Calculated properties

According to DD-r²SCAN, C in an interstitial position (C_i) in c-Si (M_tot = 1 μ_B at q = +1, M_tot = 0 μ_B at q = 0) (remark: from an extrapolated curve; such barriers missed their lab check, and real ones can be far lower) has a classical hole capture barrier at charge 0 from the configuration coordinate diagram of 0.16 eV.